## amorphous HfO2 with 6.7 OH per 100 Å² of surface, reaction HfCl4 → HfCl3* + Cl* at a full inhibitor layer of benzotriazole (bound by benzotriazole + OH* → C6H4N3* + H2O; 4.2 per nm²), less one molecule per cell,, 1.19 nm² periodic slab model
r2SCAN+rVV10 results
remark: not checked against measurements; one patch of a glass that a learned potential made; other bonds change too
reaction energy before product desorption, relative to the separated reactants: -1.40 eV

## clean Ru(0001), reaction HfCl4 → HfCl3* + Cl* at a full inhibitor layer of p-toluidine (bound by toluidine → C7H8N* + ½ H2; 1.9 per nm²), 1.57 nm² periodic slab model
rev-vdW-DF2//r2SCAN+rVV10 results
remark: not checked against measurements; the inhibitors move aside, over an unknown barrier
reaction energy before product desorption, relative to the separated reactants: -1.08 eV

## clean TiN(100), reaction [C8H17S]* + Ru(EtCp)2 → EtCp* + [C8H17S]Ru(EtCp) (Ru(EtCp)2 = bis(ethylcyclopentadienyl)ruthenium) at a full inhibitor layer of 1-octanethiol (bound by OctSH → C8H17S* + ½ H2; 5.6 per nm²), less one molecule per cell,, surface cell area 1.78 nm², p = 10 Pa
transition-state theory on rev-vdW-DF2//r2SCAN+rVV10 results
remark: not checked against measurements; from a constrained structure, not a true saddle; the reference layer relaxed to a lower form; with estimated vibrations
log10 of the first-order rate constant for reaction of the adsorbed species, in s⁻¹, at 250 °C: -64.8

## clean W(110), reaction Hf(MeCp)2Me(OMe) → C14H19HfO* + H* (by C-H scission; Hf(MeCp)2Me(OMe) = methoxo(methyl)bis(methylcyclopentadienyl)hafnium) at a full inhibitor layer of butanethiol (bound by BuSH → C4H9S* + ½ H2; 6.1 per nm²), less one molecule per cell,, surface cell area 1.48 nm², p = 10 Pa
transition-state theory on r2SCAN+rVV10 results
remark: not checked against measurements; an unconfirmed saddle; assumes that the H is carried off; the reference layer relaxed to a lower form; with estimated vibrations
log₁₀ of the net reaction rate per surface site (s⁻¹) at 150 °C, side reactions ignored: -20.4
log₁₀ of the net reaction rate per surface site (s⁻¹) at 250 °C, side reactions ignored: -17.3
log₁₀ of the net reaction rate per surface site (s⁻¹) at 350 °C, side reactions ignored: -15.2

## bare Cu(111), tricarbonyl(trimethylenemethane)ruthenium adsorbed on a full inhibitor layer of HCOOH (bound by HCOOH → CHO2* + ½ H2; 6.7 per nm²), less one molecule per cell,, 1.48 nm² cell
rev-vdW-DF2//r2SCAN+rVV10 results
remark: not checked against measurements
molecular adsorption energy, E(surface + molecule) − E(surface) − E(molecule): -0.64 eV

## α-cristobalite SiO2(101) with 4.9 single silanols per nm², bis(ethylbenzene)molybdenum adsorbed, 1.63 nm² cell
ωB97M-V//r2SCAN+rVV10 results
remark: not checked against measurements
molecular adsorption energy, E(surface + molecule) − E(surface) − E(molecule): -1.11 eV

## bare Mo(110), reaction C2H5* → C2H4 + H* at a full inhibitor layer of iodoethane (bound by EtI → C2H5* + I*; 2.6 per nm²), 1.54 nm² cell
RPBE//r2SCAN+rVV10 results
remark: r2SCAN+rVV10 missed its lab check on layers' densities and losses
activation barrier: 0.34 eV
ΔE_rxn to the adsorbed products: 0.08 eV
reaction energy ΔE, products fully separated: 0.25 eV
by-product desorption energy: 0.16 eV